The band of the Si-O stretch of O bonded to Hf and Si (mixed with the antisymmetric Hf-O stretch of O bonded to Hf and Si; the lower in wavenumber of 2 such; one mode per cell) at the reacting site after the step (O)2HfCl2* + H2O → (O)2HfCl(OH)* + HCl (earlier: HfCl4 binds at O-H and loses Cl as HCl, then the grafted group loses Cl as HCl to another O-H) on amorphous SiO2 with 4.1 OH/nm² (lateral cell size 1.5 nm²) was studied in GGA-PBEsol (remark: not checked against measurements; one small patch, and a learned potential made the glass; the product may have lower forms), where its infrared intensity per cell for polarization perpendicular to the surface equals 28 km/mol.